Simulation summary

* Sc₂Rh₅Si₃ (Cmc2₁): r²SCAN resistivity times mean free path along worst axis 169 ×10⁻¹⁶ Ω m²
* Y₁₂Cu₆Al (Im3̄): r²SCAN states at the Fermi level per eV per atom of its element (Y 4d) 0.55, states at the Fermi level per eV per atom of its element (Cu 3d) 0.074, states at the Fermi level per eV per atom of its element (Al 3p) 0.18
* CaMnNiP₂ (I4̄m2): r²SCAN electrons per atom (filled shells, Mn 3d) 5.8, band centre from the Fermi level (filled shells, Mn 3d) -2.96 eV, electrons per atom (filled shells, Ni 3d) 8.9, band centre from the Fermi level (filled shells, Ni 3d) -2.18 eV, electrons per atom (filled shells, P 3p) 4.1, band centre from the Fermi level (filled shells, P 3p) -4.55 eV
* CrCo₄Al₅ (P4/mmm): r²SCAN shear modulus 111 GPa, Young's modulus 267 GPa, Poisson ratio 0.20, density 5.82 g/cm³, hydrostatic bulk modulus 147 GPa, universal anisotropy index 0.86
* Pt₂GeSi (P2₁/m): r²SCAN permittivity at 633 nm (ε1) 8.4, permittivity at 633 nm (ε2) 16
* ScAu₂Ge (Cmcm): r²SCAN mean interband ε2 from 800 to 2500 nm 22
* MgCuGa (Imma): r²SCAN volume 15.4 Å³/atom
* LaCuGaAl (R3m): r²SCAN nearest neighbours (Cu–Al) 2.49 Å, nearest neighbours (Cu–Ga) 2.51 Å, nearest neighbours (La–Ga) 3.19 Å
* Ti₈C₄N (R3̄m): r²SCAN mean Bader basin volume (Ti) 11.6 Å³, mean Bader basin volume (C) 13.3 Å³, mean Bader basin volume (N) 12.3 Å³
* Ca₂Au₄ZnGe₃ (P4̄m2): r²SCAN wavelength (dip in reflectance) 630 nm, reflectance (dip in reflectance) 51 %
* Rb3BrCl2 (Immm): r2SCAN+rVV10 field gradient Vzz (Br) 0.99 ×10²¹ V/m², field gradient's asymmetry (Br) 0.50, quadrupole coupling size (Br) 7.42 MHz, highest NQR line (Br) 3.86 MHz, field gradient Vzz (Cl) -0.21 ×10²¹ V/m², field gradient's asymmetry (Cl) 0.96
* SrNi (R3̄m): r2SCAN+rVV10 electrons per atom (filled shells, Ni 3d) 9.1, band centre from the Fermi level (filled shells, Ni 3d) -1.70 eV